Calculations on Na3CaMg3AlF14 in R-3m with r2SCAN meta-GGA yield a calculated least direct gap of 7.96 eV.
Calculations on α-ZrNI in Pmmn, orthorhombic with r²SCAN+rVV10 yield a calculated least direct gap of 1.66 eV and a calculated band gap with spin-orbit coupling of 1.50 eV.